Simulation summary

RbYMnWO6 (P21) by r2SCAN+U shifted to the HSE06 gap → direct absorption onset at α = 1 μm⁻¹ 3.56 eV, calculated optical absorption onset relative to Eg 0.13 eV, direct absorption onset at α = 10 μm⁻¹ 3.75 eV, 589 nm absorption coefficient due to k-conserving transitions 0.00 per μm, ideal PCE at 0.5 μm absorber thickness (direct transitions only) 1.0 %
PbMgSn₂Cl₈ (P2/m, No. 10) by r2SCAN+rVV10 shifted to the HSE06 gap → direct absorption onset at α = 1 μm⁻¹ 3.88 eV, calculated optical absorption onset relative to Eg 0.23 eV, direct absorption onset at α = 10 μm⁻¹ 4.05 eV, 589 nm absorption coefficient due to k-conserving transitions 0.00 per μm, ideal PCE at 0.5 μm absorber thickness (direct transitions only) 0.2 %